Simulation summary

When In4Se3S (P3m1) is calculated with PBEsol+D3(BJ), the hole conductivity effective mass (directional harmonic mean) is 0.123 m0.
We ran mBJ on Pb2SrTi3O9 (Amm2) (on the lattice of Ba2SrTi3O9) and found that its hole conductivity effective mass (directional harmonic mean) is 0.872 m0.
We ran optB88-vdW on GeSn3S5Se3 (Pm) (+1.6% (001) biaxial strain) and found that its hole conductivity effective mass (directional harmonic mean) is 0.561 m0.
When ZrSn3O8 (P2) (on the lattice of Sn3GeO8) is calculated with PBEsol (remark: doubtful), the hole conductivity effective mass (directional harmonic mean) is 2.729 m0.
We ran PBE on TiZrO4 (Cmmm) and found that its hole conductivity effective mass (directional harmonic mean) is 1.898 m0.
We ran PBE+D3(BJ) on Sn4S3Se5 (Cm) (+1% (100) biaxial strain) (remark: doubtful) and found that its hole conductivity effective mass (directional harmonic mean) is 0.766 m0.
When boron monophosphide (P-6m2) (+1% (0001) biaxial strain) is calculated with GFN1-xTB (tight binding), the hole conductivity effective mass (directional harmonic mean) is 0.318 m0, the elastic strain energy is 5.433 meV per atom and the mean biaxial stress (tension positive) is 5.330 GPa.
We ran PBEsol on SnGeSiN4 (Cm) (-0.5% (001) biaxial strain) and found that its hole conductivity effective mass (directional harmonic mean) is 0.646 m0, its elastic strain energy is 0.988 meV per atom and its mean biaxial stress (tension positive) is -2.803 GPa.